HSE predicts that LiNiIrF6 (P42nm, no. 102) has a size of the largest magnetic moment inside any nickel atomic sphere of 1.76 μ_B.

HSE predicts that Mg2MnO2(BO3) (Pbam) has a size of the largest magnetic moment inside any manganese atomic sphere of 3.33 μ_B.